Computed values

Compound  Case  Theory  Remark  Vertical emission energy for radiative capture of an electron by the defect in charge state +5 [eV]
monoclinic HfO2  Br substitutional on O, on O bonded to 3 Hf at 2.08 Å on average, magnetization 0 μB per cell at charge +5 and 1 μB per cell at charge +4  HISS  it has rearranged away from the named sites; a lower electronic state was found; one charge is never the lowest (negative U); an unsure charge correction; such values missed their lab check  3.44